First-principles data

r²SCAN predicts that an O atom (bonded to 1 In, 1 Ga and 1 Zn; 2.14 Å from the defect) at interstitial H (charge +1; as a hydroxyl; nearest metals In at 2.8 Å, Zn at 2.9 Å, In at 3.0 Å, Zn at 3.0 Å and In at 3.1 Å) in a-InGaZnO₄ (low density, 5.24 g/cc) (remark: not checked against measurements; a learned potential made the glass; includes a lasting rearrangement of the glass; without the cell's charged background, about 0.2 eV higher per unit of positive charge; with the core hole its sign may differ) has an initial-state contribution to the O 1s binding energy shift from the average over O atoms in the defect-free film of 0.27 eV and an initial-state O 1s core-level shift (CLS) from the same atom's binding energy in the pristine structure of 0.65 eV.